Computed values

formula & system & theory & remark & standard Gibbs energy change at 25 °C [kJ/mol] \\
\hline
aqueous conversion of [Ge(HPO4)(H2PO4)(OH)3(H2O)]²⁻ (octahedral, singlet, ligand bound by 2 phosphoryl O, protonated at phosphoryl O ×3) to [Ge(HPO4)2(OH)2]²⁻ (tetrahedral, singlet, ligand bound by 2 phosphoryl O, protonated at phosphoryl O ×2) & balanced by liquid water; ligand, in any protonation state: phosphate & ωB97M-V/SMD//B3LYP-D4 with no outer waters & not checked against measurements & -16.3 \\
aqueous conversion of [Mo(C6H4O2)(OH)2(H2O)2] (distorted octahedral, triplet, ligand bound by 2 phenolic O) to [MoO(C6H4O2)(H2O)2] (square pyramidal, singlet, ligand bound by 2 phenolic O) & balanced by liquid water; ligand, in any protonation state: catecholate & LC-ωPBE-D3(BJ)/SMD//B3LYP-D4 with no outer waters & not checked against measurements & 26.0 \\
aqueous conversion of [Hf(C2O4)2(OH)(H2O)2]⁻ (pentagonal bipyramidal, singlet, ligand bound by 4 carboxyl O) to [Hf(C2O4)2(OH)(H2O)]⁻ (octahedral, singlet, ligand bound by 4 carboxyl O) & balanced by liquid water; ligand, in any protonation state: oxalate & r²SCAN-D4/SMD//B3LYP-D4 with no outer waters & not checked against measurements & 20.8 \\
aqueous conversion of [Fe(NO3)2(H2O)3] (pentagonal bipyramidal, quintet, ligand bound by 4 O) to [Fe(NO3)2(H2O)4] (octahedral, quintet, ligand bound by 2 O) & balanced by liquid water; ligand, in any protonation state: nitrate & r²SCAN-D4/SMD//B3LYP-D4 with no outer waters & not checked against measurements & 15.7 \\
aqueous conversion of [Hf(C5H7O2)2(H2O)4]²⁺ (square antiprismatic, singlet, ligand bound by 4 carbonyl O) to [Hf(C5H7O2)2(H2O)3]²⁺ (capped trigonal prismatic, singlet, ligand bound by 4 carbonyl O) & balanced by liquid water; ligand, in any protonation state: acetylacetonate & LC-ωPBE-D3(BJ)/SMD//B3LYP-D4 with no outer waters & not checked against measurements & 0.0 \\
the aqueous conversion of [Ta(C5H9NO2)(OH)5] (octahedral, singlet, ligand bound by 1 carboxyl O, protonated at amine N) to [TaO(C5H9NO2)(OH)3(H2O)] (octahedral, singlet, ligand bound by 1 carboxyl O, protonated at amine N) & balanced by liquid water; ligand, in any protonation state: L-prolinate & LC-ωPBE-D3(BJ)/SMD//B3LYP-D4 with no outer waters & not checked against measurements & 2.2 \\
aqueous conversion of [Hf(C3H6NO3)(OH)3(H2O)] (distorted octahedral, singlet, ligand bound by 1 alcohol O and 1 carboxyl O, protonated at amine N) to [Hf(C3H7NO3)(OH)4(H2O)] (octahedral, singlet, ligand bound by 1 carboxyl O, protonated at alcohol O and amine N) & balanced by liquid water; ligand, in any protonation state: L-serinate & ωB97M-V/SMD//B3LYP-D4 with no outer waters & not checked against measurements & 11.5 \\
aqueous conversion of [Ti(C2H5NO2)(OH)(H2O)4]²⁺ (octahedral, doublet, ligand bound by 1 carboxyl O, protonated at amine N) to [Ti(C2H4NO2)(H2O)4]²⁺ (octahedral, doublet, ligand bound by 1 amine N and 1 carboxyl O) & balanced by liquid water; ligand, in any protonation state: glycinate & LC-ωPBE-D3(BJ)/SMD//B3LYP-D4 with no outer waters & not checked against measurements & 12.7 \\
the aqueous conversion of [VO(C2H6O7P2)(H2O)3] (distorted octahedral, doublet, ligand bound by 2 phosphoryl O, protonated at alcohol O and phosphoryl O ×2) to [VO(C2H6O7P2)(H2O)2] (octahedral, doublet, ligand bound by 1 alcohol OH and 2 phosphoryl O, protonated at coordinated alcohol O and phosphoryl O ×2) & balanced by liquid water; ligand, in any protonation state: 1-hydroxyethane-1,1-diphosphonate & PBE0-D3(BJ)/SMD//B3LYP-D4 with no outer waters & not checked against measurements & -4.4 \\
aqueous conversion of [Hf(C2H3O2)(OH)2(H2O)4]⁺ (distorted dodecahedral, singlet, ligand bound by 2 carboxyl O) to [Hf(C2H3O2)(OH)2(H2O)3]⁺ (octahedral, singlet, ligand bound by 1 carboxyl O) & balanced by liquid water; ligand, in any protonation state: acetate & PBE0-D3(BJ)/SMD//B3LYP-D4 with no outer waters & not checked against measurements & -20.0 \\
aqueous conversion of [Fe(C4H5NO4)(H2O)3]⁺ (distorted octahedral, sextet, ligand bound by 1 amine N and 2 carboxyl O) to [Fe(C4H5NO4)(H2O)4]⁺ (capped trigonal prismatic, sextet, ligand bound by 1 amine N and 2 carboxyl O) & balanced by liquid water; ligand, in any protonation state: iminodiacetate & r²SCAN-D4/SMD//B3LYP-D4 with no outer waters & not checked against measurements & 18.3 \\
aqueous conversion of [Pb(C2H7NO)2(H2O)]²⁺ (roughly square pyramidal, singlet, ligand bound by 2 alcohol OH and 2 amine N, protonated at coordinated alcohol O ×2) to [Pb(C2H7NO)2(H2O)2]²⁺ (square pyramidal, singlet, ligand bound by 1 alcohol OH and 2 amine N, protonated at alcohol O and coordinated alcohol O) & balanced by liquid water; ligand, in any protonation state: ethanolamine & LC-ωPBE-D3(BJ)/SMD//B3LYP-D4 with no outer waters & not checked against measurements & 24.8 \\